Simulation summary

hexagonal Ti₅Si₃ (space group No. 193), F at a vacancy trap on the Si sublattice, F coordinated by 3 Ti | r²SCAN | vibrational energy ħω of F in the fixed host (lowest of three modes): 29 meV | vibrational energy ħω of F in the fixed host (middle of three modes): 32 meV | vibrational energy ħω of F in the fixed host (highest of three modes): 34 meV